First-principles data

* bismuth aluminum oxide (BiAlO3) (R3m, #160): LDA m_e* 0.32 m_e
* rubidium gold carbide (RbAuC2) (P4_2/mmc, #131): r²SCAN m_e* 0.32 m_e
* rubidium mercury titanium sulfide (Rb2Hg3Ti2S8) (P-1, #2): AM05 m_e* 1.97 m_e
* MgZrCoIn intermetallic (F-43m, #216), on the lattice of MgZrIrIn: LDA m_e* 1.26 m_e
* HfSeCl2 (R3m): PBEsol m_e* 0.61 m_e
* BaSiSb2O8 (C2/m, #12), on the lattice of BaSiP2O8: BEEF-vdW m_e* 0.43 m_e
* 51R-silicon carbide (R3m, #160), +1.2% uniaxial strain along [0001]: GFN1-xTB (tight binding) m_e* 0.60 m_e; vs observed: unstrained SiC (α, wurtzite, P63mc): electron mass = 0.6 m_e
* Cd5Pb3S7Te (Cm, #8): SG4 m_e* 0.41 m_e
* Cs2ScI5 (P4/mmm): MS0 (remark: doubtful) m_e* 2.63 m_e
* barium lanthanum oxide (BaLa2O4) (Cmcm, #63), -0.75% uniaxial strain along [100]: vdW-DF2 m_e* 0.77 m_e
* magnesium cyanamide (R-3m, #166): r²SCAN m_e* 0.94 m_e
* CdAs2 (I4122): r²SCAN (remark: doubtful) m_e* 0.22 m_e; vs observed: electron mass = 0.2 m_e
* ordered BaPdSe0.5S1.5 (P-1, #2): r²SCAN m_e* 0.57 m_e
* Sr10N4SeS3 (P1), -3% biaxial strain in the (010) plane: rev-vdW-DF2 m_e* 0.28 m_e
* CuAgSc2S3Te (Cm, #8): vdW-DF m_e* 1.06 m_e
* AgAlGeS4 (I-4, #82), +2% uniaxial strain along [001], other dimensions held: HSE06 (remark: doubtful) m_e* 0.38 m_e